DFT results

1. Tb2TiO5 (space group Pnma): r2SCAN shear modulus 71.4 GPa, E 185 GPa, Poisson's ratio 0.29, ρ 6.83 g/cm³, B 149 GPa, universal elastic anisotropy index 0.21